Computed values

[r²SCAN] Zr5Si4 (P41212): ⟨v_F²⟩^(1/2) = 0.26 ×10⁶ m/s, Allen–Dynes logarithmically averaged phonon energy = 22 meV, Allen–Dynes root-mean-square phonon frequency ω2 = 26 meV, electron-phonon coupling constant λ times mean square phonon energy = 240 meV², median phonon energy weighted by α²F(ω)/ω = 20 meV, phonon cutoff energy = 50 meV
[PBEsol+SOC] W (Im-3m): ⟨v_F²⟩^(1/2) = 0.89 ×10⁶ m/s, Allen–Dynes logarithmically averaged phonon energy = 19 meV, Allen–Dynes root-mean-square phonon frequency ω2 = 20 meV, electron-phonon coupling constant λ times mean square phonon energy = 99 meV², median phonon energy weighted by α²F(ω)/ω = 20 meV, phonon cutoff energy = 28 meV
[r²SCAN] ScRhSb (F-43m): ⟨v_F²⟩^(1/2) = 0.42 ×10⁶ m/s, Allen–Dynes logarithmically averaged phonon energy = 16 meV, Allen–Dynes root-mean-square phonon frequency ω2 = 18 meV, electron-phonon coupling constant λ times mean square phonon energy = 160 meV², median phonon energy weighted by α²F(ω)/ω = 18 meV, phonon cutoff energy = 30 meV
[r²SCAN] ThPd2Ge2 (I4/mmm): ⟨v_F²⟩^(1/2) = 0.66 ×10⁶ m/s, Allen–Dynes logarithmically averaged phonon energy = 10 meV, Allen–Dynes root-mean-square phonon frequency ω2 = 13 meV, electron-phonon coupling constant λ times mean square phonon energy = 84 meV², median phonon energy weighted by α²F(ω)/ω = 9.0 meV, phonon cutoff energy = 32 meV